ordered Rb$_{0.5}$K$_{0.5}$FeSe$_{2}$ [C2], Sb atom occupying a Se lattice site (SbSe) (5-fold site), 1 in every 16 substituted
functional: WC
M$_{tot}$ per cell: 0.967 Bohr magnetons
largest atomic spin magnetic moment: 3.095 Bohr magnetons

SrLa$_{2}$SnO$_{6}$ [P2$_{1}$/c], Nb atom occupying a Sn lattice site (NbSn), 1 in every 4 substituted
functional: r2SCAN+rVV10
M$_{tot}$ per cell: 1 Bohr magnetons
largest atomic spin magnetic moment: 0.484 Bohr magnetons